DFT results

## Co-Ag compound CoAg6 (R-3m)
GGA-PBEsol results
density: 10.50 g/cm³
mean distance to the nearest neighbour: 2.693 Å
lattice constant a: 4.486 Å
lattice constant c: 19.22 Å
mean distance from the Co site to its 8 nearest neighbours: 2.725 Å

## CTe2 (Pbcn), biaxially strained by -0.8% in the (001) plane
LDA results
hole mass (harmonic mean over directions): 0.457 m_e

## SrIn2As2 (strontium indium arsenide) (R-3m)
LDA results
energy of formation: -0.69 eV/atom

## Ti-Co-Al compound TiCo2Al (P4/mmm)
r²SCAN results
bulk modulus: 196 GPa

## Co-Ag-Cu-Al compound Co2AgCuAl6 (P3m1)
LDA results
remark: doubtful: it includes the strain energy of another functional's geometry
energy of formation: -0.35 eV/atom

## Hf-Ni-Rh compound Hf3NiRh2 (P4/mmm)
HSEsol results
density of states within about 0.2 eV of the Fermi level: 0.503 states/eV per atom

## C10H6Te2 (P-1), (001)-plane biaxial strain: -3.6%, cell clamped out of plane
HSE06+D3 results
mean electron mass: 1.53 m_e

## BaAuCdGe2 (I-4m2)
HSE06 results
remark: doubtful: it includes the strain energy of another functional's geometry
energy of formation: -0.45 eV/atom

## V-Co-Ga compound VCo5Ga6 (Immm)
GGA-PBEsol results
net moment: 0.24 μB/atom

## BiBr3 (P21/c), -1% uniaxial strain along [010]
rev-vdW-DF2 results
lattice constant a: 6.858 Å
lattice constant b: 12.27 Å
lattice constant c: 7.177 Å
density: 5.261 g/cm³
mean distance to the nearest neighbour: 2.889 Å
shortest distance from Bi to its first shell of neighbours: 2.887 Å

## YMn2C2 (yttrium manganese carbide) (I4/mmm), ferromagnetic (110) sheets with alternating magnetization
GGA-PBEsol results
net moment: 0.00 μB/atom

## SrBiSeS (R3m)
TPSS results
density of states within about 0.2 eV of the Fermi level: 0.515 states/eV per atom
mean Fermi velocity: 4.115 10⁵ m/s